Simulation summary

Calculations on NiHfCl6 (P-31c) with r2SCAN+U+rVV10 yield a mh (∥ ab) of 5.4 m_0.
With r2SCAN, we obtain for NaSbF6 (Fm-3m) a mean Bader effective charge QB of Na of 0.93 e, a mean Bader effective charge QB of Sb of 3.43 e and a mean Bader effective charge QB of F of -0.73 e.
Calculations on BaCuCmO2(BO3) (P4bm) with r2SCAN shifted to the HSE06 gap yield a long-wavelength limit of the optical refractive index n∞ of 2.07, a clamped-ion dielectric permittivity ε(∞) of 4.29, an optical constant n at 589 nm of 2.16, a double refraction at long wavelengths of 0.262, a birefringence Δn at 589 nm of 0.361 and an Abbe's number of 13.
Calculations on K3BeF5 (I4/mcm) with HSE06 yield a theoretical band gap Eg of 8.64 eV.
Calculations on MnTiN2 (Pnma) with r2SCAN yield an EFG tensor eigenvalue Vzz for Mn of -0.95 ×10²¹ V/m², a Mn quadrupolar asymmetry parameter ηQ of 0.13, an abs(CQ) for Mn of 7.57 MHz, a highest pure quadrupole resonance frequency of manganese of 2.26 MHz, an EFG tensor eigenvalue Vzz for Ti of -1.81 ×10²¹ V/m² and a Ti quadrupolar asymmetry parameter ηQ of 0.87.
Calculations on HfZr4 (Imma) with r2SCAN yield a V/N of 23.0 Å³/atom.
With r2SCAN+rVV10, we obtain for RbAuUSe3 (Cmcm) a density of 7.48 g/cm3.
Calculations on CaFeSbO5 (C2/c) with r2SCAN+U yield a hole effective mass at 19° from the normal to the ab plane of 1.7 m_0, an effective hole mass along a direction 19° from the a axis of 5.2 m_0 and a mh* along b of 10 m_0.
Calculations on K2ReI4Cl2 (C2/m) with r2SCAN+rVV10 yield an energy above hull (E_hull) of 15 meV/atom, an atomization energy per atom of 3.09 eV per atom, a density of 4.56 g/cm3 and a DFT+SOC formation energy of -1.044 eV per atom.
Calculations on NiPd3Sn6 (P21/c) with r2SCAN yield a V/N of 20.7 Å³/atom.
With r2SCAN, we obtain for ZrCo4Al (F-43m) a shortest Co–Co distance of 2.40 Å, a shortest Co–Al distance of 2.81 Å and a shortest Zr–Co distance of 2.81 Å.
Calculations on Y3Ag3SnS8 (R-3m) with r2SCAN yield an electron DOS mass mde of 0.58 m_0, a conduction band effective density of states Nc at room temperature of 1.1e+19 cm⁻³, a gap to the next-higher conduction band of 1.79 eV, a hole effective mass of 0.66 m_0, a density-of-states mass md* for holes of 1.9 m_0 and an effective density of states at the valence band edge at room temperature of 6.7e+19 cm⁻³.
Calculations on In3AlF6 (Immm) with r2SCAN yield an electron effective mass m* of 0.58 m_0.
With r2SCAN, we obtain for CrFe12Ge3 (Pm-3m) a shortest Cr–Fe distance of 2.47 Å, a shortest Fe–Fe distance of 2.48 Å and a shortest Fe–Ge distance of 2.50 Å.
Calculations on La2MgCoSb (P4/mmm) with r2SCAN+rVV10 yield a V/N of 26.0 Å³/atom.
With r2SCAN+rVV10, we obtain for SrIn2Se4 (Cccm) an electron DOS mass mde of 0.57 m_0, a conduction band effective density of states Nc at room temperature of 1.1e+19 cm⁻³, a gap to the next-higher conduction band of 0.66 eV, a hole effective mass of 0.81 m_0, a density-of-states mass md* for holes of 1.6 m_0 and an effective density of states at the valence band edge at room temperature of 4.9e+19 cm⁻³.
With r2SCAN, we obtain for Rh2Pt9Zn (P4/mmm) a maximum spin moment within an atomic sphere of 0.54 Bohr magnetons.
Calculations on Hf6RuZn5 (Cmmm) with r2SCAN yield a Hf 5d PDOS per atom integrated over occupied states of 3.4, a barycentre of the filled part of the Hf 5d band referenced to the Fermi energy of -2.31 eV, a Ru 4d PDOS per atom integrated over occupied states of 7.3, a barycentre of the filled part of the Ru 4d band referenced to the Fermi energy of -3.00 eV, a Zn 3d PDOS per atom integrated over occupied states of 9.9 and a barycentre of the filled part of the Zn 3d band referenced to the Fermi energy of -7.63 eV.
Calculations on K2Pb2USe6 (C2/m) with r2SCAN+rVV10 yield a mh* along b of 0.64 m_0, an effective hole mass along a direction 2° from the a axis of 0.80 m_0 and a hole effective mass at 2° from the normal to the ab plane of 11 m_0.
Calculations on C13H20O7 (P21) with r2SCAN+rVV10 yield a mean Bader effective charge QB of C of 0.53 e, a mean Bader effective charge QB of H of 0.06 e and a mean Bader effective charge QB of O of -1.14 e.
With r2SCAN+rVV10, we obtain for RbHg2InS4 (I222) a mean atoms-in-molecules (AIM) basin volume for Rb of 27.2 Å^3, a mean atoms-in-molecules (AIM) basin volume for Hg of 25.7 Å^3, a mean atoms-in-molecules (AIM) basin volume for In of 18.4 Å^3 and a mean atoms-in-molecules (AIM) basin volume for S of 30.7 Å^3.
Calculations on K2TiMo3O12 (R-3m) with r2SCAN yield a shortest Mo–O distance of 1.86 Å, a shortest Ti–O distance of 1.94 Å and a shortest K–O distance of 2.97 Å.
With r2SCAN+rVV10, we obtain for Cs6PdSb2 (R-3m) a formation enthalpy of -0.46 eV per atom.
With r2SCAN, we obtain for Sr3Pd4Sn2As2 (P-3m1) a mean Bader effective charge QB of Sr of 1.43 e, a mean Bader effective charge QB of Pd of -0.79 e, a mean Bader effective charge QB of Sn of 0.38 e and a mean Bader effective charge QB of As of -0.94 e.